First-principles data

We ran DFT (PBEsol) on Si segregated at the Σ9 (114)[1-10] symmetric tilt grain boundary in bcc Mo (solute coverage of one atom per 0.84 nm²) (remark: the same calculation in r2SCAN missed its lab check) and found that its segregation energy from a substitutional site in bulk Mo (negative if bound) (most stable site) is -1.20 eV.